Calculated properties

r2SCAN predicts that a Ga atom (neighbours O at 1.79, 1.84, 1.87 and 1.87 Å; nearest metal Ga at 2.75 Å; 2.57 Å from the defect) at interstitial H (charge 0; as unbonded H; nearest metals Ga at 2.6 Å, Ga at 2.9 Å, Ga at 2.9 Å, Ga at 2.9 Å and Ga at 3.0 Å) in amorphous Ga2O3 (remark: a learned potential made the glass; the structure isn't a minimum in HSE06; this form is never the stable one in HSE06) has a s-projected atomic spin population (PAW sphere) of -0.002 electrons, a p-electron spin moment of the atom within its PAW sphere of -0.003 electrons and a net spin of d character in the atom's projector augmented-wave sphere of 0.002 electrons.

LAK on r2SCAN geometries gives an O atom (neighbours In at 2.09 Å (which has 3 O), In at 2.12 Å (6 O), In at 2.14 Å (5 O); 2.69 Å from the defect) at an O vacancy (charge +1; the missing O was bonded to 3 In; nearest metals In at 1.9 Å, In at 2.1 Å, In at 2.3 Å, In at 3.4 Å and In at 3.4 Å) in amorphous In-Ga mixed oxide with a molar In-to-Ga ratio of 2:1 (remark: a learned potential made the glass; this form is never the stable one in HSE06) a s-projected atomic spin population (PAW sphere) of 0.006 electrons and a p-electron spin moment of the atom within its PAW sphere of 0.052 electrons.